DFT results

| Compound | System | Method | Average QTAIM atomic charge of In [e] | Average QTAIM atomic charge of Hf [e] | Average QTAIM atomic charge of O [e] |
|---|---|---|---|---|---|
| antipolar orthorhombic (Pbca) HfO2 with In on 6.25% of the cation sites and compensating vacancies on 1.56% of the O sites | clamped to the polar phase's (001) plane at +2% biaxial strain, in its own lowest orientation, one quasi-random Hf30In2O63 cell | r²SCAN+rVV10 | 2.00 | 2.73 | -1.36 |